Calculated properties

We ran DFT-r2SCAN on Hf5PbSnB8 (P-6m2) and found that its degree of elongation of the equilibrium particle shape is 1, its flatness of the Wulff construction is 7.77, its area fraction of the dominant facet family in the Wulff shape is 78 % and its area-weighted mean surface energy from the Wulff construction is 0.77 J/m².